Computed values

An O atom (bonded to 2 In, 1 Ga and 1 Zn; 3.91 Å from the defect) at an O vacancy holding one H (charge +1; as H on metal; the missing O was bonded to 2 Ga and 1 Zn; nearest metals Ga at 1.7 Å, Zn at 1.8 Å, Ga at 2.1 Å, Zn at 3.6 Å and In at 3.6 Å) in a-InGaZnO<sub>4</sub> obtained at a quenching rate of 3 K ps⁻¹ was studied in LAK on r²SCAN geometries (remark: such values missed their lab check; a learned potential made the glass; includes a lasting rearrangement of the glass), where its ¹⁷O quadrupolar coupling constant C_Q equals -2.18 MHz.